Simulation summary

An O atom (bonded to 3 Ga; 3.04 Å from the defect) at an O vacancy holding one H (charge +1; as H on metal; the missing O was bonded to 3 In; nearest metals In at 1.9 Å, In at 2.2 Å, In at 2.3 Å, Ga at 2.9 Å and Ga at 3.5 Å) in melt-quenched amorphous InGaZnO4 (quench rate 3 K/ps) was studied in HSE06 on r²SCAN geometries (remark: such values missed their lab check; a learned potential made the glass), where its nuclear quadrupole coupling constant C_Q of ¹⁷O equals 5.50 MHz.